{"formula": "interstitial C at the coincidence interface of Al3Sc(111) with N-terminated wurtzite AlN(000-1)", "case": "1.16 nm² of interface per solute atom, surface cell ratio 4:13, relative rotation 13.9°, residual AlN strain 3.2% / 3.2%", "xc": "DFT-r2SCAN", "remark": "not checked against measurements; an idealized interface, with no sites tried inside the AlN", "interstitial segregation energy from bulk Al3Sc at the lowest-energy segregation site (negative if exothermic) [eV]": -1.31}